Computed values

tetragonal Ra₂SeF₂ (I4/mmm) was studied in DFT-PBEsol, where its computed E_g (direct) equals 2.703 eV.
Within DFT-r2SCAN, trigonal AgTlGeF₆ (P312) (-4.5% equibiaxial strain in (0001)) is found to have a minimum optical phonon frequency ω_min at the Γ point (imaginary modes negative) of -58.35 1/cm, a ⟨ε_∞⟩ of 2.354, an orientationally averaged refractive index in the long-wavelength limit of 1.534 and a refractive index difference n_e − n_o of -0.005.